First-principles data

1. Hg2SiGeSe2 [Pc]: DFT (r2SCAN) (remark: doubtful: it relaxed to a cell whose proportions differ from the given one's by over 8%) orientationally averaged effective hole mass (harmonic average) 0.405 m_e, frequency of the highest optical mode at Γ in the computed cell 292.8 cm^-1, energy of mixing ΔE_mix (reference states: HgGeSe and HgSiSe, both in space group Pmn21) -0.943 meV atom⁻¹
2. Bi2TiSc3P2 [P3m1]: hybrid DFT (HSE06) calculated band gap 0.00 eV
3. Zn2Cd2S3Se [R3m]: DFT (LDA) calculated band gap 1.05 eV
4. RuNi3Nb8 [C2/m], ε_biax = -2% in the (001) plane: DFT (r2SCAN) volume per atom 15.5 Å3/atom
5. SnSiSe3 [R-3]: MACE-MPA-0 (machine-learned potential) incompressibility 52 GPa
6. WAs2 [C2/m], +3% uniaxial strain along [010]: DFT (r2SCAN) lowest zone-centre optic mode frequency (negative when imaginary) 120.4 cm^-1
7. AuCsC2 [P4/mmm]: AFQMC atomization energy per atom 4.704 eV atom⁻¹
8. tetrataenite (FeNi), +3% axial strain in the [100] direction: DFT (r2SCAN) unit-cell edge length c 3.474 angstrom, D_calc 8.407 g/cm3, average nearest-neighbor distance 2.505 angstrom, minimum distance from Fe to its nearest neighbors 2.505 angstrom, d_max from Fe to its first coordination shell 2.592 angstrom; vs lab value: unstrained FeNi (tetrataenite, P4/mmm): density = 8.275 g/cm³ (calculated from cell); unstrained FeNi (tetrataenite, tetraauricupride type, P4/mmm): a = 2.533, c = 3.582 Å (primitive tetragonal cell, Z=1)